Computed values

Nb2Tl5S4Cl9 (Immm), Si substituting for Tl (6-fold site), 1 in 10 | DFT (PBEsol) | substitution energy 2.79 eV
ordered Mg0.4Cd0.4Zn0.2S (Cm, monoclinic), Cu atom occupying a Zn lattice site, 1 out of 5 | r2SCAN meta-GGA | substitution energy 2.02 eV
PtAg3 intermetallic (Pm-3m, cubic), Fe atom occupying a Pt lattice site, 1 out of 8 | r2SCAN+rVV10 (remark: doubtful: the run may have ended in a false, metastable or unconverged electronic or spin state) | substitution energy 1.37 eV
yttrium hafnium nitride (Y4HfN5) (I4/m, tetragonal), P atom occupying a N lattice site (next to 2 Hf and 4 Y), 1 out of 15 | MACE-MPA-0 (machine-learned potential) | substitution energy 2.10 eV
ordered Zr0.5Ti0.5TaN2 (Pmm2, orthorhombic), Pb atom occupying a Ti lattice site, 1 out of 4 | r2SCAN meta-GGA | substitution energy 7.27 eV
nickel phosphide (Ni8P) (I4/mmm, tetragonal), Co atom occupying a Ni lattice site (next to 11 Ni and 1 P), 1 out of 24 | PET-OMat-S (machine-learned potential) | substitution energy 0.12 eV
TiW2SiC4 (P3m1, trigonal), N atom occupying a C lattice site (next to 4 W), 1 out of 16 | r2SCAN meta-GGA | substitution energy -1.08 eV
ZrCuSiAs-type LaZnAsO (P4/nmm), Hg substituting for Zn, 1 in 8 | r2SCAN meta-GGA | substitution energy 1.14 eV
aluminum germanide (Al6Ge5) (R-3c, rhombohedral), Br atom occupying a Ge lattice site (4-fold site), 1 out of 20 | r2SCAN meta-GGA | substitution energy 1.37 eV
C15 Co2Nb, Ga atom occupying a Co lattice site, 1 out of 16 | r2SCAN+rVV10 | substitution energy -0.99 eV
strontium palladium phosphide (SrPdP) (P63/mmc, hexagonal), As atom occupying a P lattice site, 1 out of 8 | r2SCAN meta-GGA | substitution energy 0.12 eV
cobalt aluminum silicide (CoAl6Si2) (P31m, trigonal), Ge atom occupying a Si lattice site, 1 out of 12 | DFT-LDA (remark: doubtful: it includes the strain energy of another functional's geometry) | substitution energy -0.03 eV